DFT results

Compound  Space group  System  Functional  Remark  Result
Mn_1 on Rh(100)  -  -  GGA-PBEsol  the same calculation in r2SCAN+rVV10 missed its lab check on barriers  hopping barrier along the easiest diffusion direction 0.710 eV
ZrC  Fm-3m  Mo on Zr's site, rich limits set by the pure elements or spontaneous vacancies, ignoring other compounds  r²SCAN  not checked against measurements  solution energy of Mo under Zr-rich conditions, relative to bulk Mo 1.17 eV; solution energy of Mo under C-rich conditions, relative to bulk Mo 0.03 eV
gaseous WC4F6O4 in the saturated vapor over solid W2(O2CCF3)4  -  molecules joined by long bonds, space group P-1, 1 formula unit per primitive cell, hypothetical packing copied from the Mo analogue  r²SCAN+rVV10//rev-vdW-DF2  the same calculation in rev-vdW-DF2 missed its lab check on differences between like compounds; melting and decomposition are ignored; a very soft mode may overstate the entropy and pressure  equilibrium mole fraction at the temperature corresponding to a vapor pressure of 1 mmHg 1.9e-27
monoclinic HfO2  P21/c  W on Hf's site next to interstitial H, net spin 1 μB at charge +2 and 2 μB at charge +1, in a metastable form at charge +1  HISS  the pair isn't bound at some charges  ΔQ (+2/+1) 1.67 amu^½ Å; ΔR_max between charge states +2 and +1 0.11 Å
Mn in fcc Cu (at the Σ7 (321)[-111] STGB)  -  substituting for Cu, 1.05 solute atoms per nm²  LDA  -  magnetic moment of the Mn solute 3.69 μB
an extra N atom in amorphous Mo2C  -  in one cell, at the highest saddle of the easiest endless path, with nearby atoms Mo 1.87, Mo 1.98, Mo 2.05 Å away, without zero-point energy  RPBE on rescaled r²SCAN geometries  not checked against measurements; a saddle's energy may be too low, if the glass itself settled; for H in metallic glasses such barriers are mostly above the measured ones; a learned potential made the glass  activation energy Q_p for permeation from gaseous N2 on a per-atom basis 1.79 eV
amorphous oxide of In and Zn in the atomic ratio 2:1  -  O atom (bonded to 3 In; 3.44 Å from the defect) at an O vacancy (charge 0; the missing O was bonded to 3 In and 1 Zn; nearest metals In at 1.7 Å, In at 2.2 Å, Zn at 2.3 Å, In at 2.7 Å and Zn at 3.4 Å)  r²SCAN  such values missed their lab check; a learned potential made the glass; it may ionize in a larger cell  C_Q(¹⁷O) 1.97 MHz; η_Q 0.35
substitutional Rh at the Si site 0.6 Å below the Co/Si-terminated CoSi(100) surface  -  -  rev-vdW-DF2  this method missed its lab check on pure metals; the clean slab may be magnetic  substitutional energy of Rh at the Si site (μ_Rh and μ_Si from the pure solids) 1.66 eV
indium monophosphide  F-43m  C_P substitutional defect at a 90° Shockley partial with P core, Burgers vector 1/6⟨112⟩, line along ⟨110⟩, glide plane (111), core structure: glide set, with the double-period reconstruction, one defect per 16.7 Å of line  HSE06 on r²SCAN geometries  the same calculation in r2SCAN missed its lab check in Si; includes the potential of a charged line, which depends on the cell  E_b to the dislocation (E_b > 0 attractive), E_F − E_VBM = 0.55 eV 0.63 eV; E_b to the dislocation (E_b > 0 attractive), E_F − E_VBM = 1.35 eV 0.63 eV
amorphous In-Ga-Zn-O (In:Ga:Zn = 2:3:1)  -  O atom (of those within 4 Å) whose 1s level changes most at an O vacancy (charge +2)  r²SCAN with a full core hole  such values missed their lab check; a learned potential made the glass; some sites include a lasting rearrangement of the glass  mean E_onset at the O K edge (7 sites bonded to 1 In + 2 Ga, threshold 0.25 Mb, broadening 1 eV, calibrated to expt. ZnO peak) 532.41 eV; onset energy E_onset of the O K absorption edge at 0.25 Mb (average of the 4 sites with a first coordination shell of 1 In, 2 Ga and 1 Zn, 1 eV broadening, calibrated against the measured ZnO peak) 532.42 eV; O K-edge NEXAFS centroid position (528 to 548 eV, broadened by 1 eV, energy axis calibrated on the experimental ZnO peak, mean of 36 absorbing sites) 538.44 eV; O K-edge absorption centroid (528–548 eV, 1 eV broadening, calibrated to the measured ZnO peak, minimum over 36 sites) 537.75 eV; highest O K-edge XAS centroid among 36 sites (528–548 eV window, 1 eV broadening, aligned to the experimental peak of ZnO) 539.00 eV; 1σ width of the distribution of O K-edge spectral centroids over 36 absorbing sites 0.26 eV
amorphous Al2O3 layer between (110)-oriented tungsten electrodes with an additional 6.2 oxygen atoms per square nanometre  -  Al atom (bonded to 4 O at 1.75 to 1.91 Å and 1 F at 1.81 Å; bonded to the added F; 3.0 Å into the amorphous Al2O3 from the electrode's outer plane) at F on O's site (1.8 Å into the amorphous Al2O3 from the electrode's outer plane) in a stack  r²SCAN ΔSCF  atoms' shifts narrowly missed their lab check; one small model of the interface; the stack has a lower, rebuilt form; includes a wider rearrangement of the stack; atoms move off their sites; the oxide's binding energies are probably too high  Fermi-level-referenced Al 2p binding energy (calibrated with one measured line) 75.01 eV
Ge3N4  P63/m  β-Si3N4-type structure, in tension along [2-1-10], other stresses relaxed  GGA-PBEsol  past the peak, where the crystal may have given way  σ_true at 17.2% tensile strain 27.6 GPa
N on O's site near the interface of amorphous Al2O3 on amorphous InGaZnO4  -  0.4 Å into the amorphous Al2O3 from interface 2, at a site bonded to 2 Al + 2 In  r²SCAN  one site in one model; the glass itself may hold the carrier; includes a wider rearrangement of the stack; an unsure charge correction; the same calculation in HSE06 missed its lab check  (+5/+4) charge transition level above the a-InGaZnO4 VBM 0.34 eV; (+4/+2) charge transition level above the a-InGaZnO4 VBM 0.90 eV
aqueous HF attack on the In-O bond joining In(OH)2(H2O) and OZn(OH)(H2O)2 in a cluster model of an In/Ga/Zn/Sn oxide like IGZO or ITO  -  3 further explicit waters, etchant at 1 mol/L, an alternative to the lowest path found, a path on which the metal first binds the new group  ωB97M-V/C-PCM//B3LYP-D4  this method missed its lab check; the metal has fewer neighbors than in many solids, so may react far more easily than its film; the metal may hold too few waters; ωB97M-V's barriers on metals are below measured ones; forms with a further bridge, which can be much lower, were left out  Gibbs free energy barrier at 25 °C (largest rise from the reactants or any preceding minimum) 45.6 kJ/mol
amorphous In-Ga-Zn-O (In:Ga:Zn = 5:1:6)  -  metal with a share of the trapped electrons at an O vacancy (charge 0)  HSE06 ΔSCF on r²SCAN geometries  not checked against measurements; a learned potential made the glass; some sites may ionize in a larger cell; some sites include a lasting rearrangement of the glass  mean shift in Ga 2p core-electron binding energy (ΔCEBE) across 7 sites where the atom is gallium, measured from that element's average in the defect-free film -0.47 eV; min. ΔBE(Ga 2p) (7 Ga sites, vs. mean Ga BE of the defect-free film) -1.03 eV; E_b(Ga 2p, highest of 7 Ga sites) − E_b(Ga 2p, defect-free film mean) 0.03 eV; Ga 2p ΔBE spread (1σ over the 7 selected sites that are Ga) 0.31 eV; mean shift in In 3d core-electron binding energy (ΔCEBE) across 26 sites where the atom is indium, measured from that element's average in the defect-free film -0.34 eV; min. ΔBE(In 3d) (26 In sites, vs. mean In BE of the defect-free film) -0.91 eV
amorphous In-Ga-Zn-O (In:Ga:Zn = 2:1:3)  -  O atom (bonded to 2 Ga and 2 Zn; 3.48 Å from the defect) at an O vacancy holding one H (charge -1; as H on metal; the missing O was bonded to 1 In, 1 Ga and 1 Zn; nearest metals Zn at 1.7 Å, Ga at 1.7 Å, In at 2.3 Å, In at 2.8 Å and Zn at 3.2 Å)  r²SCAN  not checked against measurements; a learned potential made the glass; it may ionize in a larger cell; metals trap two of the electrons, and in HSE06 such forms are almost never as stable as charge +1; without the cell's charged background, about 0.2 eV higher per unit of positive charge; with the core hole its sign may differ  initial-state O 1s core-level shift (CLS) from the mean O binding energy in the defect-free film -0.73 eV; initial-state ΔBE(O 1s) vs. the same atom without the defect -0.21 eV
amorphous oxide of In and Ga in the atomic ratio 1:1  -  O atom (bonded to 2 In and 1 Ga; 2.89 Å from the defect) at an O vacancy with one H 2.1 Å away (charge -1; as H on metal; the missing O was bonded to 3 Ga; the metals nearest to the vacant site are Ga at 1.7 Å, In at 1.7 Å, Ga at 2.7 Å, Ga at 3.3 Å and Ga at 3.4 Å)  r²SCAN  such values missed their lab check; a learned potential made the glass; metals trap two of the electrons, and in HSE06 such forms are almost never as stable as charge +1; includes a lasting rearrangement of the glass  C_Q(¹⁷O) 5.50 MHz; η_Q 0.17
excess Mn atom in non-crystalline InGaZnO4  -  charge +3, mean over cells' lowest sites  r²SCAN  this method missed its lab check; a learned potential made the glass  distance from Mn to its nearest neighbor 1.87 Å
Si–Ge oxidation reaction between HO2⁻ and the SiF3–Ge(SiH3)3 molecular cluster model of SiGe in aqueous solution  -  3 further explicit waters, etchant at 1 mol/L, multistep oxidation  r²SCAN-D4/SMD//B3LYP-D4  this method missed its lab check; the change with temperature is unreliable; ωB97M-V's barriers for Ge and SiGe are far above those from measured etch rates  log10 of the Eyring rate constant per bond (s⁻¹) at 80 °C and 1 M etchant 8.8
3C-carborundum  -  chromium in an interstitial position, charge +1, 5 unpaired electrons, no free-carrier scattering, 1e20 defects/cm³, 300 K, relaxation-time approximation  HSE06 (partly with r²SCAN force constants) + T-matrix and Boltzmann transport  the same calculation in r2SCAN missed its lab check on dopants that give free carriers; the defect's scattering is probably a little low; leaves out scattering by the defect's spin or reorientation; may not be converged in the phonon mesh  phonon frequency at 50% cumulative lattice thermal conductivity 2.1 THz; phonon MFP Λ at κ_cum/κ_L = 50% 2400 nm
interstitial H in amorphous In-Si oxide (In:Si = 14:1)  -  152-atom sample no. 2  HSE06 (relaxed in HSE06) + transition-state theory with r²SCAN prefactors  a learned potential made the glass; the activation energy is too high, to judge by measurements on In-Ga-Zn oxides  activation energy of the defect's diffusivity at charge +1, 100 to 400 °C 1.10 eV; log10 of the diffusion pre-exponential factor D_0 in cm²/s, charge state +1, 100 to 400 °C -2.0
alpha-aluminium oxide  R-3c  magnesium-for-aluminum substitution, net spin 2 μB at charge +1 and 1 μB at charge 0  DD-r²SCAN  such values missed their lab check  vertical luminescence energy for conduction-band electron capture, initial defect charge +1 6.97 eV; vertical absorption energy for exciting a valence band electron to the defect at charge +1 3.18 eV
glassy In2O3  -  O atom (bonded to 4 In; 3.71 Å from the defect) at an O vacancy holding one H (charge -1; as H on metal; the missing O was bonded to 3 In; nearest metals In at 1.7 Å, In at 1.9 Å, In at 2.2 Å, In at 3.3 Å and In at 3.7 Å)  LAK on r²SCAN geometries  such values missed their lab check; a learned potential made the glass; the structure isn't a minimum in HSE06; it may ionize in a larger cell; metals trap two of the electrons, and in HSE06 such forms are almost never as stable as charge +1  C_Q(¹⁷O) 2.40 MHz
reaction Ru(tmm)(CO)3* → Ru(tmm)(CO)2* + CO* on Al-terminated RuAl(100) precovered with 1.9 tmm per nm²  -  1.61 nm² cell, tmm: trimethylenemethane  harmonic transition-state theory on optB88-vdW//rev-vdW-DF2  the same calculation in rev-vdW-DF2 missed its lab check on clean surfaces' barriers; may be too fast, as any rise to the separated fragments isn't counted  decadic logarithm of the forward rate coefficient in s⁻¹ at 200 °C 9.6; decadic logarithm of the forward rate coefficient in s⁻¹ at 300 °C 10.2; decadic logarithm of the forward rate coefficient in s⁻¹ at 400 °C 10.6; log10 of the reactive uptake coefficient at 300 °C, excluding site blocking by the layer 0.0